First-principles data

the reaction AlH3(N(CH3)3)* → AlH3* + N(CH3)3* on Mo(110) precovered with 2.3 acac per nm² (1.75 nm² cell, acac: acetylacetonate) was studied in RPBE//rev-vdW-DF2 (remark: the layer has a lower arrangement that the search missed; only an estimate, as no saddle converged), where its transition-state energy referenced to the vapor-phase reactant equals -0.57 eV.